DFT results

CdPb2Hg3S3Se3 (P31m) by HSE06 (remark: doubtful: it includes the strain energy of another functional's geometry) → mixing energy relative to CdHgSSe and PbHgSSe in the P3m1 structure 5.354 meV atom⁻¹